First-principles data

r²SCAN+U run on Sr2FeWO6 [P-1] finished: minimum W–O interatomic distance = 1.89 Å, minimum Fe–O interatomic distance = 2.04 Å, minimum Sr–O interatomic distance = 2.53 Å
r²SCAN+rVV10 run on AgTeSe [R3m] finished: interband part of Im ε(ω) at a photon energy of 0.5 eV = 12, interband part of Im ε(ω) at a photon energy of 0.75 eV = 9.4, interband part of Im ε(ω) at a photon energy of 1 eV = 6.5, interband part of Im ε(ω) at a photon energy of 1.25 eV = 7.2, interband part of Im ε(ω) at a photon energy of 1.5 eV = 7.7, interband part of Im ε(ω) at a photon energy of 2 eV = 7.2